Calculated properties

Task: estimate the r2SCAN result for tetragonal Rh5Zr4Ca in P4/mmm.
Answer: average atomic basin volume of calcium from Bader analysis 13.9 Å3, average atomic basin volume of zirconium from Bader analysis 13.3 Å3 and average atomic basin volume of rhodium from Bader analysis 23.3 Å3

Q: What does r2SCAN+U+rVV10 give for orthorhombic CuTl2Cl2F2 in Cmce?
A: The net magnetization is 0.0 μB/atom.